First-principles data

Within r²SCAN, Si at the N position (site 3 of 4) in Y6ScInN8 (yttrium scandium indium nitride) (space group P2/m, no. 10) (1 out of 16) is found to have a lattice constant a of 6.076 Å, a lattice constant b of 3.470 Å, a lattice constant c of 11.27 Å, a mean distance from the doped site to its 6 nearest neighbours of 2.613 Å and a change in volume per atom of 4.766 %.